First-principles data

Within scalar-relativistic PBE0, the isolated neutral Sr–Ru diatomic system (lowest electronic state found, head-on collision, vs. center-of-mass energy) (remark: not checked against measurements) is found to have a r_min at 1000 eV of 0.660 Å and a r_min at 3000 eV of 0.4696 Å.

Sn diffusing by the vacancy mechanism in AlTiN₂ in I4₁/amd (ordered-alloy cell, substitutional defect at N as a complex with a N monovacancy) was studied in RPBE on r2SCAN geometries (remark: not checked against measurements; activation energies built on it missed their lab check), where its Em along [010] equals 3.32 eV, its upper bound on the 3D migration barrier equals 3.34 eV and its highest saddle-point energy for solute jumps, relative to the most stable solute–vacancy pair equals 2.05 eV.

The reaction HF(g) → HF(surface, split or whole) on rearranged OH-bearing amorphous SiO₂ surface at an adsorbed HF coverage of 2.8 nm⁻² (periodic surface cell, 1.45 nm² in area) was studied in RPA@PBEsol//r2SCAN+rVV10 (remark: not checked against measurements; a rebuilt layer, which a real surface needn't reach; one patch of a glass that a learned potential made), where its avg. reaction energy, zero to current coverage equals -0.85 eV.

rutile TiO2 with 1 Al for Ti and 1 P for Ti in 16 formula units (lowest arrangement found, stress-free, space group P1, the ideal rutile cell's axes a ≤ b, single domain at 0 K and fixed strain) was studied in r2SCAN+rVV10 with PBEsol's Born charges and ε∞ (remark: this method missed its lab check; the rutile cell can't hold a distortion that may lower it; the cell is polar, so this may be a frozen ferroelectric's response; undoped rutile TiO2 comes out much too soft), where its smallest principal value of the zero-frequency dielectric tensor equals 93.9, its intermediate principal static dielectric constant equals 124 and its static dielectric constant κ along the highest-permittivity principal axis equals 178.

Within r2SCAN with semicore states, an O atom (bonded to 1 In and 2 Ga at 1.79 to 2.26 Å) in amorphous InGaZnO4 of low density (5.24 g/cm³) (defect-free, quenched sample 3) (remark: such values missed their lab check; a learned potential made the glass) is found to have a ¹⁷O quadrupolar coupling constant C_Q of -5.42 MHz.

The band of the torsion of CH3 bonded to N (mixed with the torsion of CH3 bonded to C; 2 modes per cell) at the reacting site after the step N-H* + Hf(NEtMe)4 → N-Hf(NEtMe)3* + HNEtMe on NH₂/NH-terminated β-Si₃N₄(0001) (6.0 NH₂ nm⁻², 6.0 NH nm⁻²) (computational cell 1.5 nm² in area) was studied in r2SCAN+rVV10 (remark: such values missed their lab check in r2SCAN+rVV10; the product may have lower forms; less sure, as it couples to atoms that were held), where its ω_harm (intensity-weighted mean) equals 322 cm⁻¹ and its harmonic wavenumber after deuteration (H → D) equals 271 cm⁻¹.

A Zn atom (neighbours O at 1.96, 1.96, 2.02 and 2.11 Å; nearest metal Ga at 2.88 Å; 4.61 Å from the defect) at an O vacancy (charge +1; the missing O was bonded to 2 Ga and 1 Zn; nearest metals Ga at 1.5 Å, Zn at 2.3 Å, Ga at 2.4 Å, Ga at 3.0 Å and Zn at 3.5 Å) in a-Ga-Zn-O (cation ratio Ga:Zn = 5:1) was studied in HSE06 on r2SCAN geometries (remark: a learned potential made the glass; this form is never the stable one in HSE06), where its s-like net spin within the atom's PAW radius equals 0.002 electrons, its p component of the local spin magnetization in the PAW sphere equals 0.001 electrons and its d-projected spin population within the atomic PAW sphere equals 0.002 electrons.

Within r2SCAN with a full core hole, an O atom (neighbours In at 2.10 Å (which has 5 O), In at 2.10 Å (5 O), In at 2.19 Å (5 O), In at 2.60 Å (6 O)) in amorphous indium gallium zinc oxide with an atomic ratio of In:Ga:Zn = 5:1:6 (pristine, quenched model 1, 1 eV broadening, energies calibrated against the measured ZnO peak) (remark: not checked against measurements; a learned potential made the glass) is found to have an O K-edge absorption cross section at the 1st of 4 peaks of 1.15 Mb, an O K-edge XAS intensity at the top of peak 2 of 4 (as a cross section) of 0.82 Mb, an O K-edge absorption cross section at the 3rd of 4 peaks of 0.82 Mb and a cross section at the 4th of 4 maxima in the O K-edge XANES of 0.48 Mb.

Within HSE06 on r2SCAN geometries, an H atom (neighbours Zn at 1.61 Å (which has 2 O), In at 1.83 Å (4 O); nearest O at 2.48 and 2.81 Å) at an O vacancy holding one H (charge 0; as H on metal; the missing O was bonded to 2 In and 1 Zn; nearest metals Zn at 1.8 Å, In at 2.1 Å, In at 2.4 Å, Zn at 2.9 Å and Ga at 3.6 Å) in amorphous indium gallium zinc oxide with an atomic ratio of In:Ga:Zn = 2:1:2 (remark: not checked against measurements; a learned potential made the glass; this form is never the stable one in HSE06) is found to have a ¹H Fermi contact hyperfine coupling of 61.5 MHz, a ¹H HFCC (smallest-magnitude principal component) of 58.9 MHz, a principal hyperfine parameter Aii of ¹H (second largest in magnitude) of 60.1 MHz and a principal ¹H hyperfine coupling constant of greatest magnitude of 65.5 MHz.

Within RPBE//r2SCAN+rVV10, the reaction In* + BBr3(g) → [1 B in In's place]* + InBr3(g) at a top In atom (originally bonded to 5 O) on (111)-oriented bixbyite In₂O₃ with a clean surface (periodic surface cell, 1.78 nm² in area) (remark: not checked against measurements) is found to have a reaction energy for the conversion step of -1.24 eV.

W substituting for one Cu atom in the first layer of the Cu(110) surface was studied in rev-vdW-DF2 (remark: this method missed its lab check on pure metals; magnetic, but relaxed without spin), where its E_f(W_Cu) with respect to solid W and Cu equals 3.45 eV and its segregation energy E_seg with respect to the same type of site at a depth of 3.7 Å (negative if this site is favoured) equals 1.40 eV.

RhCl₃ + CH₃ → RhCl₂ + CH₃Cl (abstraction, gas phase) was studied in ωB97M-V//ωB97X-D3(BJ) (remark: this method missed its lab check on activation energies; a ground state's spin is unsure), where its enthalpy change from separated reactants to the quartet-path TS at 298 K equals -55.3 kJ mol⁻¹.

Within r2SCAN + Landauer transport, the C54 TiSi2(001) / about 10 Å of melt-quenched TaN / C54 TiSi2(001) junction (the lowest in energy of 3 small samples, listed from the bottom up, close-packed rows parallel, with a the shortest axis and c the longest) (remark: this method missed its lab check on sharp joins of pure metals; a learned potential made the glass) is found to have an area-specific resistance of 6.38 fΩ m², an average reflection probability R of 77.5 % and a Landauer conductance per unit area of 0.1215 ×10¹⁵ S/m².

The vacancy–H complex (Va_Si–Hᵢ) in zinc-blende SiGe (an ordered alloy, charge 0, spin 1/2, about Cs symmetry, nucleus: Ge with 3 Si at 2.39 to 2.40 Å, with the most spin) was studied in r2SCAN on HSE06 geometries, where its ∫(ρ↑ − ρ↓) dV over the atom's Voronoi cell equals 0.402 electrons.

Within DFT-r2SCAN, the H–O complex (Hᵢ–Oᵢ) in 4H-SiC in P6₃mc (4H polytype, charge +1, Cs symmetry, local vibrational mode: the 3rd highest of 7, mainly a stretch of C-O) is found to have a kinetic energy distribution (KED) fraction for one carbon atom 1.09 Å from the defect's hydrogen of 0.57, a mode kinetic energy fraction on the defect O of 0.40 and a vibration angle of the defect's O atom with respect to the c-axis of 67 deg.

Sn₃GaHf₅ in P6₃/mcm (cell and coordinates from the r²SCAN meta-GGA) was studied in LAK + Boltzmann transport with a constant mean free path (remark: the same calculation in r2SCAN missed its lab check; so anisotropic that a polycrystal's value can lie far from the mean), where its apparent carrier concentration from the magnitude of the mean Hall coefficient at 295 K equals 3.43 ×10²² cm⁻³ and its Hall mobility at 295 K normalized to a 1 nm mean free path equals 0.904 cm²/(V s).